DFT results

Al2B3P4As (space group No. 160), (0001) in-plane biaxial strain of -1% | PBEsol | volume 15.1 Å³/atom
Hf5ZrSe3 (space group No. 146) | MACE-MPA-0 (machine-learned potential) | volume 21.0 Å³/atom
Zr6Ge2N (space group P-31m) | OFR2 | volume 20.1 Å³/atom
Hg4SSe3 (space group C2/m) | PBEsol | volume 22.3 Å³/atom